crystal  case  functional  remark  log10 of the vapor pressure in Pa (25 °C)  log10 of the vapor pressure in Pa (350 °C)  log10 of the vapor pressure in Pa (400 °C)  log10 of the vapor pressure in Pa (450 °C)  sublimation temperature at a vapor pressure of 1 Torr [K]
solid-state CdBr2  layered structure, space group R-3m, 1 formula unit per primitive cell  PBE0-D4//rev-vdW-DF2  the same calculation in rev-vdW-DF2 missed its lab check on differences between like compounds; melting and decomposition are ignored; the volume may be wrong, to judge by measurements  -15.6  -0.4  0.6  1.4  767